compound; case; functional; remark; Fermi energy relative to the Si VBM at which charge states +1 and -1 are equally stable [eV]
H interstitial near the interfaces of a Hf0.5Zr0.5O2/SiO2/Si(001) gate stack; interface 2, first SiO2/Hf0.5Zr0.5O2 contact, site 0.7 Å inside a-SiO2, coordinated by 1 O at q = +1, by 1 Hf at q = -1; TASK; "one site in one model; its depth differs with its charge; the same calculation in HSE06 missed its lab check"; 0.15